Simulation summary

At the HSE06 (partly with r2SCAN force constants) + T-matrix and Boltzmann transport level, Mn on Si's site in 3C-SiC (space group F-43m) (charge +1, 2 unpaired electrons, no free-carrier scattering, 1e20 defects/cm³) (remark: the same calculation in r2SCAN missed its lab check on dopants that give free carriers; the defect's scattering is probably a little low; leaves out scattering by the defect's spin or reorientation; from a small supercell, whose images affect the defect strongly) shows a defect contribution to the mean phonon scattering rate at 2 THz of 0.15 ns⁻¹, a defect contribution to the mean phonon scattering rate at 3 THz of 0.88 ns⁻¹, a defect contribution to the mean phonon scattering rate at 4 THz of 3.8 ns⁻¹, a defect contribution to the mean phonon scattering rate at 6 THz of 110 ns⁻¹, a defect contribution to the mean phonon scattering rate at 8 THz of 120 ns⁻¹ and a defect contribution to the mean phonon scattering rate at 12 THz of 71 ns⁻¹.